{"compound": "TiRhCo₂", "space_group": "P4/mmm", "method": "SevenNet-l3i5 (machine-learned potential)", "cell volume per atom [Å^3/atom]": 12.9}